DFT results

Calculations on HfPt5 (F-43m) with r²SCAN yield a calculated density of 19.27 g/cm3, an energy above the convex hull of competing phases of 235 meV/atom, a cohesive energy of 6.36 eV per atom and a DOS at the Fermi level of 0.42 per eV per atom. With HSE06, we obtain for SrLa4ON4 (Immm) a net spin moment of 0.00 μ_B/atom.